compound  system  functional  remark  result
untwisted (0°) bilayer of HfSe$_2$ atop GaSe with the bottom-to-top stacking sequence AbbA BcA  stacking order: bottom → top, anions: uppercase, in-plane lattices: strained to match  LDA  not checked against measurements  spacing of the atomic planes bounding the van der Waals gap 2.988 Å; Δφ (electrostatic potential in vacuum, above minus below) -93.5 mV; in-plane rigid-layer mode frequency 14.9 cm-1; interlayer breathing mode of rigid layers 28.9 cm-1
a parallel bilayer of MoSe2 on WSe2 in AbA BcB stacking  sites lettered from the bottom, anions in capitals, strained to a common lattice  LDA  not checked against measurements  spacing of the atomic planes bounding the van der Waals gap 3.053 Å; Δφ (electrostatic potential in vacuum, above minus below) -113.5 mV; in-plane rigid-layer mode frequency 18.5 cm-1; interlayer breathing mode of rigid layers 28.2 cm-1
3R-stacked bilayer WSe$_2$ (AbA BcB)  compressive normal stress of 8 GPa across the layers, letters run bottom to top, capital letters denote anions  rev-vdW-DF2  not checked against measurements; sensitive to the choice of valence shells  spacing of the atomic planes bounding the van der Waals gap 2.672 Å
bilayer of WSSe (Se-W-S from the bottom) on MoSSe (Se-Mo-S from the bottom) in AbA BaB stacking  stacking order: bottom → top, anions: uppercase, in-plane lattices: strained to match  LDA  not checked against measurements  spacing of the atomic planes bounding the van der Waals gap 2.985 Å; Δφ (electrostatic potential in vacuum, above minus below) -1263.7 mV; in-plane rigid-layer mode frequency 20.8 cm-1; interlayer breathing mode of rigid layers 33.0 cm-1
vdW heterojunction of 1L SnS$_2$ on 1L ZrS$_2$ with antiparallel AbC-AcB stacking order  stacking order: bottom → top, anions: uppercase, in-plane lattices: strained to match  optB86b-vdW  not checked against measurements; sensitive to the choice of valence shells  spacing of the atomic planes bounding the van der Waals gap 2.943 Å
a bilayer of α-In2Se3 (fourfold side up) on α-In2Se3 (fourfold side down) in AbBcA BaCcB stacking  under a vertical pressure of 1 GPa, sites lettered from the bottom, anions in capitals  rev-vdW-DF2  not checked against measurements; a layer's own planes slip at some shifts, so it may keep its form only by symmetry; sensitive to the choice of valence shells  spacing of the atomic planes bounding the van der Waals gap 2.767 Å
bilayer of α-In2Se3-type Ga2Se3 (fourfold side down) on α-In2Se3-type Ga2Se3 (fourfold side up) in AcBbA BaAcB stacking  stacking sequence read from the bottom up, capital letters denote anions  optB86b-vdW  not checked against measurements; sensitive to the choice of valence shells  spacing of the atomic planes bounding the van der Waals gap 3.249 Å
a bilayer of MoSSe (S-Mo-Se from the bottom) on MoSSe (Se-Mo-S from the bottom) in AbA BcB stacking  sites lettered from the bottom, anions in capitals  rev-vdW-DF2  not checked against measurements; sensitive to the choice of valence shells  spacing of the atomic planes bounding the van der Waals gap 2.976 Å
antiparallel bilayer of Bi2Se3 on InSe in AbbA BaCbA stacking  stacking order: bottom → top, anions: uppercase, in-plane lattices: strained to match  LDA  not checked against measurements  spacing of the atomic planes bounding the van der Waals gap 2.834 Å; Δφ (electrostatic potential in vacuum, above minus below) 5.2 mV; in-plane rigid-layer mode frequency 10.7 cm-1; interlayer breathing mode of rigid layers 24.2 cm-1
H-WSTe/MoSe$_2$ heterobilayer with AbA BaB stacking (top layer Te-W-S from the bottom up)  stacking order: bottom → top, anions: uppercase, in-plane lattices: strained to match  optB86b-vdW  not checked against measurements; sensitive to the choice of valence shells  spacing of the atomic planes bounding the van der Waals gap 3.306 Å
AbC AbC stacking configuration of the parallel SnSe$_2$-on-HfSe$_2$ bilayer  stacking order: bottom → top, anions: uppercase, in-plane lattices: strained to match  r²SCAN+rVV10  not checked against measurements  spacing of the atomic planes bounding the van der Waals gap 3.134 Å; Δφ (electrostatic potential in vacuum, above minus below) -30.8 mV; in-plane rigid-layer mode frequency 14.3 cm-1; interlayer breathing mode of rigid layers 26.7 cm-1; areal density of electrons transferred from the bottom to the top layer 1.42 ×10¹² cm⁻²
parallel-stacked bilayer BN (Ab Bc registry)  compressive normal stress of 1 GPa across the layers, letters run bottom to top, capital letters denote anions  rev-vdW-DF2  not checked against measurements; sensitive to the choice of valence shells  spacing of the atomic planes bounding the van der Waals gap 3.197 Å
parallel bilayer of CdI2-type PbCl2 on InSe in AbbA BcA stacking  stacking order: bottom → top, anions: uppercase, in-plane lattices: strained to match  r²SCAN+rVV10  not checked against measurements  spacing of the atomic planes bounding the van der Waals gap 3.025 Å; Δφ (electrostatic potential in vacuum, above minus below) 85.9 mV; in-plane rigid-layer mode frequency 13.1 cm-1; interlayer breathing mode of rigid layers 24.2 cm-1; areal density of electrons transferred from the bottom to the top layer -1.47 ×10¹² cm⁻²
bilayer of α-In2Se3-type In2S3 (fourfold side down) on α-In2Se3-type In2S3 (fourfold side up) in AcBbA BaAcB stacking  stacking sequence read from the bottom up, capital letters denote anions  rev-vdW-DF2  not checked against measurements; a layer's own planes slip at some shifts, so it may keep its form only by symmetry; sensitive to the choice of valence shells  spacing of the atomic planes bounding the van der Waals gap 3.004 Å
3R-stacked bilayer MoS$_2$ (AbA BcB)  compressive normal stress of 8 GPa across the layers, letters run bottom to top, capital letters denote anions  LDA  not checked against measurements  spacing of the atomic planes bounding the van der Waals gap 2.446 Å; Δφ (electrostatic potential in vacuum, above minus below) -167.1 mV; in-plane rigid-layer mode frequency 46.3 cm-1; interlayer breathing mode of rigid layers 75.9 cm-1; valence band splitting at the K point (top two bands) 200 meV; V$_{top}$ − V$_{bottom}$ (mean electrostatic potential at each layer's atoms) -161.8 mV
vdW heterojunction of 1L HfSe$_2$ on 1L ZrSe$_2$ with antiparallel AbC-AcB stacking order  stacking order: bottom → top, anions: uppercase, in-plane lattices: strained to match  rev-vdW-DF2  not checked against measurements; sensitive to the choice of valence shells  spacing of the atomic planes bounding the van der Waals gap 3.081 Å